Computed values

## bare cubic TaN(100), distorted, HfCl4 adsorbed on a full inhibitor layer of pyridine (bound by pyridine → C5H4N* + ½ H2; 5.2 per nm²), less one molecule per cell,, 1.54 nm² supercell
r2SCAN+rVV10 results
remark: not checked against measurements; the ideal slab's distortion is peculiar to this cell
molecular adsorption energy (negative if bound): -2.20 eV

## a-Ta₂O₅ (4.7 OH/nm²), tricarbonyl(trimethylenemethane)ruthenium adsorbed on a full inhibitor layer of butylphosphonic acid (bound by BuPO3H2 + OH* → PC4H10O3* + H2O; 4.7 per nm²), less one molecule per cell,, 1.27 nm² supercell
optB88-vdW//r2SCAN+rVV10 results
remark: not checked against measurements; one patch of a glass that a learned potential made; the reference layer relaxed to a lower form; the slab has a lower form
molecular adsorption energy (negative if bound): -0.89 eV